r2SCANh run on orthorhombic Cu3AsSe4 [Pmn2_1, no. 31] finished: volume = 21.2 Å^3/atom
r²SCAN run on cubic AlW7 [Im-3m, no. 229] finished: volume = 15.7 Å^3/atom
r²SCAN run on orthorhombic Pr3Ca3Si4 [Amm2, no. 38] finished: volume = 26.6 Å^3/atom
r²SCAN run on monoclinic MoBa3O6 [P2_1/c, no. 14] finished: volume = 16.9 Å^3/atom